{"formula": "InGa3Se4Te2", "sg": "No. 8", "xc": "GW (G0W0 from HSE06)", "calculated bandgap energy [eV]": 1.88}
{"formula": "SnSb2O6", "sg": "No. 15", "xc": "DFT (PBEsol)", "volume [Å³ per atom]": 12.8}
{"formula": "Al5P2As2Sb", "sg": "No. 160", "case": "external pressure of 1.5 GPa", "xc": "HSE06 hybrid DFT", "volume [Å³ per atom]": 22.7}
{"formula": "barium monoaluminate (BaAl2O4)", "sg": "No. 5", "case": "-3.6% strain along [001], no Poisson relaxation", "xc": "HISS", "calculated direct gap E_g,dir [eV]": 7.135, "measured": "unstrained BaAl2O4 (P63): band gap 5.8 eV (approximate)"}